Computed values

A neutral Ru-site vacancy (10-fold site) in Ru3Ga4 intermetallic (space group No. 2) (35-atom cell, Ga-rich) was studied in r²SCAN (remark: doubtful: it includes the strain energy of another functional's geometry), where its formation energy equals 0.6 eV. A neutral Nb-site vacancy in WC-type niobium nitride (under -0.5% of biaxial strain in the (0001) plane, 36-atom cell, Nb-rich) was studied in PBE, where its formation energy equals 3.4 eV. Within PBEsol, a neutral O vacancy (site 2 of 3) in BaSrNb2O6 (space group P4/mmm) (30-atom cell, from the pure elements) is found to have a formation energy of 6.1 eV. Within PET-OMat-S (machine-learned potential), a neutral Mn-site vacancy (site 1 of 2) in D022 Mn3Ga (32-atom cell, Ga-rich) is found to have a formation energy of 1.3 eV.